Relaxed structures from a DFT study of Ge on Si's site near the interface of amorphous SiO2 on amorphous InGaZnO4

They can include metastable forms and reference structures, such as a clean host or a free molecule. Learned potentials proposed many of the starting structures, and made any amorphous part.

A periodic cell (Ga40GeIn40O300Si69Zn40), relaxed in HSE06:
490
Lattice="11 11 0 -11 11 0 0 0 26.3236" pbc="T T T"
O 4.76 10.329 0.016
O -4.129 15.56 0.009
Si -1.678 10.078 0.082
Si 9.316 10.095 0.104
O -3.368 9.97 0.172
O 7.627 9.974 0.188
O -1.23 11.55 0.389
O 9.753 11.563 0.443
O -4.272 12.9 0.449
O 6.715 12.904 0.408
O 1.565 7.492 0.513
O 1.557 18.502 0.525
Zn -2.158 2.168 0.593
Zn 0.438 5.808 0.589
Zn -2.145 13.145 0.598
O -6.349 14.76 0.581
O 4.648 14.77 0.556
Zn 0.439 16.811 0.591
O 2.175 2.51 0.72
Ga -4.716 11.155 0.723
Ga 6.273 11.165 0.719
O 2.163 13.51 0.714
O -8.831 10.468 0.815
O 2.138 10.458 0.809
In -5.602 5.806 0.918
In 5.388 5.808 0.924
O -1.469 6.057 0.982
O -1.464 17.05 1.016
O -4.346 7.461 1.108
O 6.645 7.464 1.123
O -0.995 9.048 1.159
O -1.001 20.046 1.163
In -2.377 7.608 1.868
Ga 0.936 8.723 1.913
In -2.383 18.611 1.874
Ga 0.931 19.717 1.927
Zn 2.995 3.879 1.984
Zn 2.997 14.878 1.975
O -1.952 3.235 2.185
O 1.047 4.735 2.192
In -9.09 12.014 2.196
In 1.904 12.012 2.192
O -1.947 14.224 2.181
O 1.05 15.736 2.191
O -4.957 10.769 2.479
O 6.045 10.784 2.479
O 4.316 5.414 2.682
Zn -6.39 9.386 2.748
Zn 4.612 9.39 2.737
O 4.321 16.412 2.675
O 2.72 8.469 2.843
Ga -0.312 3.61 2.867
O -8.279 8.468 2.851
Ga -0.31 14.612 2.866
O -0.023 7.487 3.086
O -10.25 10.258 3.115
O 0.746 10.256 3.117
O -0.023 18.489 3.098
O -5.012 13.835 3.2
O 5.988 13.837 3.193
O 0.437 2.004 3.305
O 0.436 13.004 3.304
O -7.491 10.941 3.361
O 3.506 10.942 3.35
O -7.881 13.535 3.443
O 3.118 13.535 3.436
Zn -3.147 13.497 3.467
Zn 7.853 13.498 3.469
O -2.833 8.554 3.647
O 8.163 8.557 3.653
Zn 3.659 6.998 3.762
Ga -5.455 15.508 3.803
Ga 5.547 15.508 3.8
Zn 3.661 17.992 3.761
O -3.989 5.609 3.927
Zn 0.802 5.906 3.902
Zn -3.59 10.302 3.855
Zn 7.409 10.306 3.854
O -3.991 16.608 3.928
Zn 0.8 16.904 3.906
In -5.966 12.2 4.025
In 5.032 12.201 4.018
Ga -8.768 9.859 4.168
Ga 2.233 9.857 4.162
O -2.45 11.844 4.238
O 8.55 11.846 4.241
O -5.861 8.211 4.282
O 5.138 8.217 4.275
O -0.641 4.525 4.501
O -0.644 15.524 4.5
In -0.368 0.624 4.649
In -0.367 11.622 4.649
In -1.047 8.168 4.771
In -1.052 19.167 4.778
O 2.415 6.136 4.944
Zn -4.158 7.398 4.854
Zn 6.838 7.398 4.854
O 2.415 17.136 4.944
Ga -8.448 13.201 5.175
Ga 2.55 13.203 5.169
O -4.834 10.888 5.271
O 6.163 10.892 5.269
In -2.589 4.946 5.375
O -9.271 11.559 5.398
O 1.73 11.559 5.394
In -2.591 15.945 5.378
O -6.245 15.575 5.464
O 4.755 15.576 5.461
O -3.705 14.17 5.597
O 7.295 14.172 5.595
O -8.381 9.015 5.717
O 2.62 9.015 5.712
O -0.461 9.844 5.715
O -0.46 20.845 5.715
O -2.41 6.959 5.819
O -2.414 17.958 5.823
O -6.754 12.874 5.907
O 4.245 12.877 5.901
Zn -5.938 9.314 5.988
Zn 5.061 9.318 5.983
O 0.186 7.021 6.105
O 0.184 18.018 6.108
O -0.897 1.866 6.305
O 1.863 3.559 6.259
Zn -0.132 3.659 6.336
Ga 3.145 4.977 6.295
O -0.896 12.863 6.305
O 1.861 14.559 6.252
Zn -0.133 14.657 6.335
Ga 3.144 15.975 6.294
In -3.073 12.258 6.359
In 7.926 12.26 6.359
Ga 1.888 7.529 6.524
Ga 1.886 18.528 6.525
Ga -5.356 14.528 6.749
Ga 5.644 14.53 6.746
O -4.765 7.956 6.974
O 6.231 7.956 6.97
O -1.555 4.793 7.285
In -9.005 10.486 7.258
In 1.992 10.487 7.254
O -1.554 15.792 7.285
O 2.99 6.38 7.454
Ga -0.987 6.63 7.508
O -2.828 10.522 7.459
O 8.171 10.522 7.455
O 2.986 17.377 7.455
Ga -0.988 17.628 7.513
Zn -0.963 9.83 7.594
O -6.757 10.153 7.568
O 4.243 10.155 7.564
Ga 4.495 11.977 7.643
O -4.878 12.841 7.605
O 6.121 12.843 7.603
Zn -0.963 20.832 7.594
O -4.416 4.914 7.685
Ga -6.503 11.974 7.65
O -4.414 15.914 7.684
Ga -3.472 8.859 7.902
Ga 7.527 8.858 7.896
O -7.013 14.891 7.902
O 3.985 14.889 7.901
O 1.586 8.624 8.186
O -8.264 12.262 8.178
O 2.734 12.263 8.17
O 1.582 19.623 8.188
Zn -0.645 1.66 8.338
O -1.782 8.129 8.257
Zn -0.644 12.657 8.34
O -1.784 19.13 8.256
Zn -5.296 6.631 8.399
Zn 5.703 6.631 8.398
O -10.691 10.985 8.447
O -2.521 13.232 8.444
O 8.478 13.233 8.444
Ga 2.387 3.021 8.459
O 0.309 10.982 8.451
Ga 2.387 14.019 8.463
Ga -3.039 4.033 8.603
Ga -3.039 15.031 8.604
O 0.554 3.259 8.739
O 0.555 14.258 8.739
O 0.362 6.166 8.786
O 0.361 17.164 8.79
In 2.291 6.972 9.406
Ga -4.202 12.49 9.4
Ga 6.797 12.491 9.399
In 2.291 17.97 9.406
O -6.648 7.639 9.502
O 4.353 7.642 9.505
O -4.153 9.127 9.607
O 6.843 9.128 9.601
Ga -0.219 4.683 9.661
In -6.252 9.62 9.717
In 4.745 9.624 9.707
O -5.979 11.715 9.675
O 5.02 11.718 9.673
Ga -0.219 15.68 9.663
Zn -6.178 15.087 9.828
Zn 4.82 15.087 9.827
O -2.053 4.89 9.928
O -4.383 14.307 9.93
O 6.616 14.308 9.93
O -2.052 15.885 9.928
Zn 0.917 9.645 9.993
Zn 0.913 20.64 9.988
O -7.888 14.018 10.252
O 3.112 14.014 10.254
O -4.7 6.139 10.434
O -4.7 17.138 10.433
O 3.495 5.56 10.569
O 3.496 16.557 10.571
O -8.149 10.12 10.742
O 2.856 10.122 10.744
O -3.342 11.726 10.828
O 7.657 11.727 10.83
In -2.659 9.703 10.908
In 8.338 9.7 10.901
O -0.697 10.346 10.865
O 10.298 10.346 10.852
In -7.851 12.118 10.998
In 3.155 12.118 11.01
O 1.389 7.992 11.099
O 1.387 18.99 11.097
Ga -3.063 5.837 11.221
Ga -3.064 16.83 11.22
O 0.534 4.968 11.325
Ga -6.216 6.732 11.318
Ga 4.785 6.733 11.317
O 0.534 15.963 11.328
O -1.228 2.5 11.442
Zn 2.369 4.284 11.525
O -1.225 13.494 11.451
Zn 2.37 15.282 11.528
O -2.013 7.265 11.681
O -2.012 18.256 11.68
In -3.252 13.646 11.815
In 7.745 13.653 11.81
Ga -0.411 0.889 11.855
Ga -0.407 11.886 11.871
O 1.286 1.578 11.991
O 1.291 12.578 12.001
O -6.248 8.486 12.056
O 4.75 8.48 12.069
In 0.134 6.901 12.355
O -5.266 13.494 12.358
O 5.732 13.492 12.357
In 0.133 17.897 12.353
Zn -0.429 3.831 12.62
O -3.395 4.627 12.573
Zn -0.428 14.829 12.626
O -3.391 15.622 12.574
In -8.303 8.906 12.726
In 2.704 8.903 12.731
O -3.426 9.487 12.819
O 7.572 9.479 12.811
O 4.578 5.703 13.07
O -7.382 12.128 13.062
O 3.623 12.13 13.074
O 4.576 16.707 13.075
O 2.203 6.85 13.391
O -1.06 11.03 13.437
O 9.935 11.032 13.419
O 2.199 17.851 13.386
O 2.468 4.165 13.457
Zn -2.486 7.899 13.533
Ga -5.243 9.193 13.526
Ga 5.759 9.19 13.534
Si -5.875 12.537 13.543
Si 5.132 12.535 13.549
O 2.47 15.165 13.46
Zn -2.487 18.894 13.53
O -0.752 5.489 13.655
O -0.592 8.373 13.711
O -5.066 11.13 13.679
O 5.939 11.127 13.678
O -0.743 16.486 13.663
O -0.595 19.374 13.701
O -9.628 10.117 13.756
O 1.381 10.114 13.754
Zn -3.084 11.191 13.786
Zn 7.918 11.194 13.756
Si 3.134 5.614 13.896
In -5.029 15.222 13.888
In 5.971 15.223 13.89
Si 3.129 16.618 13.898
In 1.922 2.058 13.993
O -2.759 13.09 14.015
In 1.925 13.06 14.003
O 8.242 13.09 14.007
O -0.127 2.679 14.149
Si -0.147 9.861 14.16
O -0.126 13.675 14.155
Si -0.159 20.863 14.15
O -4.332 7.766 14.405
O 6.675 7.767 14.414
O -6.915 9.199 14.506
O 4.096 9.212 14.526
O -5.89 13.548 14.774
O 5.134 13.543 14.782
Si -1.519 2.538 14.975
Si -1.518 13.536 14.982
Si -1.237 5.444 15.195
Si -1.227 16.444 15.202
O -2.34 6.634 15.415
O -2.332 17.632 15.419
O -1.898 4.014 15.537
O -4.64 5.308 15.519
O 3.446 5.627 15.482
O -1.887 15.013 15.548
O -4.629 16.303 15.518
O 3.425 16.635 15.487
Si -3.986 6.731 15.62
Si -3.977 17.727 15.625
O -0.595 10.011 15.726
O -0.636 21.012 15.709
O -8.879 12.989 15.963
O 2.12 12.99 15.973
O 0.035 5.686 16.14
Si -6.936 9.66 16.072
Si 4.072 9.682 16.09
O 0.043 16.693 16.149
O -1.265 1.535 16.212
O -1.269 12.529 16.216
O -5.593 10.531 16.276
O 5.392 10.588 16.299
O -8.237 10.497 16.498
O 2.76 10.5 16.521
O -3.077 10.733 16.451
O 7.904 10.773 16.491
Si -1.474 10.991 16.657
Si 9.513 11 16.657
Si 3.607 5.114 17.013
O -4.34 7.399 17.043
Si 3.597 16.115 17.015
O 6.672 7.39 17.052
O -6.787 8.423 17.083
O 4.24 8.445 17.1
Si -8.511 11.98 17.128
Si 2.479 11.985 17.145
O -6.598 14.733 17.087
O 4.386 14.73 17.071
Si -4.466 11.152 17.221
Si 6.517 11.188 17.263
O -4.67 12.751 17.316
O 6.311 12.784 17.415
O 2.103 4.97 17.612
Si 0.586 5.516 17.633
O 2.099 15.966 17.636
Si 0.586 16.529 17.645
Si -5.732 7.49 17.868
Si 5.282 7.491 17.877
Si -6.004 13.49 17.895
Si 4.956 13.522 17.947
O 4.476 6.102 17.965
O -7.184 12.391 17.981
O 3.789 12.409 18.016
O 4.472 17.098 17.966
O -1.073 10.765 18.194
O 9.949 10.755 18.181
O -9.702 11.911 18.218
O 1.274 11.912 18.218
O 0.559 6.999 18.286
O 0.573 18.016 18.292
O -0.386 4.542 18.492
O -0.404 15.573 18.505
O -4.511 10.538 18.718
O 6.474 10.538 18.743
Si -0.053 0.702 19.041
Si -0.076 11.721 19.047
O -0.89 2.065 19.273
O -5.261 8.088 19.307
O 5.751 8.077 19.321
O -0.908 13.089 19.261
O -5.524 13.984 19.372
O 5.338 14.091 19.421
O 2.59 8.068 19.629
O 2.607 19.128 19.605
Si 1.12 7.395 19.731
Si 1.169 18.394 19.728
Si -0.643 3.572 19.757
Si -0.668 14.592 19.759
Si -5.122 9.61 19.883
Si 5.863 9.6 19.899
O 3.072 4.128 20.309
O 4.33 9.949 20.305
O -6.644 9.976 20.315
O 0.148 8.455 20.461
O -10.708 11.032 20.459
O 0.269 11.078 20.479
O 3.1 14.965 20.467
O 0.185 19.399 20.521
O 1.231 6.061 20.624
Ge -6.265 14.85 20.648
O 1.379 17.036 20.562
O 0.655 3.521 20.704
O -1.884 4.093 20.681
O 0.625 14.544 20.712
Si 4.687 14.843 20.673
O -1.916 15.099 20.68
O 5.375 5.446 20.88
Si -7.655 8.846 20.859
Si 3.323 8.823 20.864
O 5.219 16.364 20.854
Si 1.754 4.614 21.081
Si 1.768 15.58 21.106
O -4.267 9.779 21.234
Si 0.606 9.755 21.321
O 6.704 9.771 21.258
Si 0.628 20.734 21.338
O -6.936 7.683 21.742
O -8.799 9.604 21.71
O 2.175 9.6 21.692
O 4.052 7.683 21.77
O 4.979 14.017 22.027
Si -5.995 6.411 22.063
Si 5.039 6.449 22.101
O -6.127 13.949 22.12
Si -2.167 3.963 22.267
Si -2.213 14.971 22.263
O -4.518 6.934 22.403
O 6.476 7.034 22.5
O 7.553 14.032 22.536
O -3.514 14.058 22.512
O 1.972 4.713 22.669
O -0.162 9.81 22.719
O 1.905 15.742 22.7
O -0.15 20.832 22.727
O -2.099 8.032 22.825
Si -4.228 10.351 22.765
Si 6.765 10.373 22.775
O -4.904 11.813 22.894
O 6.088 11.838 22.864
O -2.071 19.047 22.856
O -0.837 3.429 23.006
O -2.449 5.411 22.99
Si -4.908 13.409 23.027
Si 6.122 13.433 22.995
O -0.89 14.422 23.008
O -2.48 16.423 22.977
O -2.649 10.597 23.072
O 8.351 10.611 23.058
Si -3.143 6.873 23.2
Si -3.121 17.896 23.236
O 4.393 5.574 23.33
O 4.357 16.583 23.325
Si -1.56 9.462 23.396
Si 9.45 9.492 23.405
O -4.874 9.334 23.815
Si 2.943 5.07 23.89
O 6.12 9.401 23.865
Si 2.914 16.076 23.898
O 5.789 13.887 24.516
Si -0.429 3.461 24.576
O -5.2 13.856 24.557
Si -0.453 14.46 24.571
O 2.376 6.36 24.708
O 2.363 17.356 24.741
O 0.743 2.382 24.828
O 2.976 3.717 24.794
O -3.417 6.911 24.807
O 0.726 13.387 24.816
O 2.963 14.709 24.782
O -3.372 17.926 24.847
O -1.314 9.401 24.981
O -1.307 20.458 24.99
O -8.166 9.099 25.077
O 2.834 9.097 25.073
O -8.012 11.94 25.101
O 2.969 11.934 25.101
O -0.107 4.953 25.165
O -0.129 15.951 25.167
O -1.858 3.193 25.33
O -1.874 14.189 25.34
Si 2.254 2.385 25.426
Si 2.236 13.381 25.419
In -2.3 5.279 25.633
In -4.806 8.454 25.619
In 6.201 8.454 25.631
Si 2.758 7.587 25.699
In -2.3 16.27 25.672
Si 2.755 18.593 25.714
Si -7.825 10.498 25.875
Si 3.159 10.494 25.879
Si -5.043 14.211 26.122
Si 5.951 14.222 26.087
O -6.693 7.293 26.189
O 4.311 7.287 26.176
O -4.123 4.559 26.314
O -6.216 10.325 26.308
